Calculated properties

Formula; System; Theory; Remark; Result
clean Ru(0001) surface; "reaction HfCp(NMe2)3 → C11H22HfN3* + H* (by C-H scission; HfCp(NMe2)3 = (cyclopentadienyl)tris(dimethylamido)hafnium) at a full inhibitor layer of butyl(dimethylamino)dimethylsilane (bound by SiMe2(nBu)(NMe2) → SiC8H20N* + ½ H2; 1.9 per nm²), less one molecule per cell,, slab cell with a surface area of 1.57 nm²"; optB88-vdW//r²SCAN+rVV10; "not checked against measurements; an unconfirmed saddle; the inhibitors move aside, over an unknown barrier"; "ΔE‡ relative to the separated reactants -1.28 eV; activation energy Ea referenced to the adsorbed state 0.46 eV; shift of the transition-state energy by the inhibitor, inhibited less uninhibited surface, each at its best site 0.89 eV"
bare W(110); "reaction HfCp(NMe2)3 → C11H22HfN3* + H* (by C-H scission; HfCp(NMe2)3 = (cyclopentadienyl)tris(dimethylamido)hafnium) at a full inhibitor layer of butanethiol (bound by BuSH → C4H9S* + ½ H2; 6.1 per nm²), 1.48 nm² cell"; optB88-vdW//r²SCAN+rVV10; "not checked against measurements; from a constrained structure, not a true saddle"; "ΔE‡ relative to the separated reactants 8.10 eV; activation energy Ea referenced to the adsorbed state 8.83 eV; shift of the transition-state energy by the inhibitor, inhibited less uninhibited surface, each at its best site 10.62 eV"
clean Cu(111) surface; "reaction Ru(PhEt)(Et-chd) → Ru(PhEt)* + Et-chd* (Ru(PhEt)(Et-chd) = (1-ethyl-1,4-cyclohexadiene)(ethylbenzene)ruthenium) at a full inhibitor layer of acetic acid (bound by AcOH → C2H3O2* + ½ H2; 6.7 per nm²), less one molecule per cell,, slab cell with a surface area of 1.48 nm²"; r²SCAN+rVV10; "not checked against measurements; a surface atom is drawn up, over an unknown barrier; from a constrained structure, not a true saddle; the inhibitors move aside, over an unknown barrier"; "ΔE‡ relative to the separated reactants 2.58 eV; activation energy Ea referenced to the adsorbed state 3.33 eV; shift of the transition-state energy by the inhibitor, inhibited less uninhibited surface, each at its best site 2.86 eV"
amorphous Si3N4 with 4.3 NH2 and 4.3 NH per nm²; reaction N-H* + SiHCl3 → N-SiHCl2* + HCl, 1.16 nm² cell; rev-vdW-DF2//r²SCAN+rVV10; "r2SCAN+rVV10 missed its lab check on barriers; a lower path may exist; an adduct forms first, over the path's highest saddle; its edge-sharing tetrahedra may be unusually reactive; one patch of a glass that a learned potential made; the slab has a lower form"; "transition-state energy (relative to the separated reactants, after an earlier step) -0.33 eV; transition-state energy of an earlier step on adsorption (relative to the separated reactants) -0.17 eV"